First-principles data

crystal  symmetry  system  method  remark  result
Hf2Al  I4/mcm  -  PBE  -  cell volume per atom 20.4 Å3/atom
ordered Si0.5Ge0.5  Pm  substitutional aluminum impurity at the silicon site (site 4 of 4), 1 of 16 replaced  PBE  -  lattice parameter along the a axis 6.881 angstrom; b 3.981 angstrom; unit-cell parameter c 6.893 angstrom; average distance from the dopant site to its 4 nearest neighbors 2.463 angstrom; volume change per atom 0.794 %
Pb3SnS4  P4/mmm  neutral sulfur vacancy defect (next to 5 Pb and 1 Sn), 32-atom supercell, elemental reference states  MACE-MPA-0 (machine-learned potential)  -  formation enthalpy 1.88 eV
Li3Ga2AlS3O3  P1  -  WC  -  electron effective mass m* 0.80 m₀
CrPtTe2  P-3m1  (11-20) surface, 8.4 Å thick film  PBE  -  work function Φ 4.56 eV
ordered W0.5Mo0.5Se2  C2/m  sheet, 2 layers thick  HSEsol  -  VBM depth below vacuum 5.58 eV
CdI2-type HfS2  -  sheet, 5 layers thick  PBE+D3(BJ)  -  VBM depth below vacuum 6.24 eV
Y2Sc3AlN6  C2/m  (010) surface, 9.7 Å thick film  B3LYP  -  calculated energy gap 1.96 eV
SbTe2I  Pmma  (001) surface, 11.3 Å thick film  r2SCAN  -  work function Φ 5.06 eV
ZrSn3S8  R-3m  P substituting for S (next to 3 Sn), 1 in 16  BLYP  doubtful: it includes the strain energy of another functional's geometry  ΔE_sub 1.56 eV
Ta2O5  Pmmn  (010) surface, 13.1 Å thick film  revPBE  -  VBM depth below vacuum 5.48 eV
monoclinic CuF2  P21/c  (001) surface, 9.4 Å film  PBE  -  average DOS within approximately ±0.2 eV of the Fermi level 0.786 states/eV per atom